First-principles data

* Ti4Ir4Si3Ge (Pm): SevenNet-l3i5 (machine-learned potential) atomic volume 14.9 Å³/atom
* AgCo4Nb (F-43m, No. 216): LDA N(E) within ~0.4 eV of E_F 1.405 states/eV per atom, spin polarisation in the vicinity of the Fermi level -45.19 %, maximum site-projected spin moment 0.822 μ_B
* AuPdTi6 (Pm-3, No. 200), palladium-site platinum (Pt_{Pd}), 1/4 substitution: HSE N(E) within ~0.4 eV of E_F 0.795 states/eV per atom
* ilmenite-type SnZnO3 (R-3, No. 148), zinc-site calcium (Ca_{Zn}), 1/8 substitution: rev-vdW-DF2 (remark: doubtful: it includes the strain energy of another functional's geometry) substitution energy E_sub -3.60 eV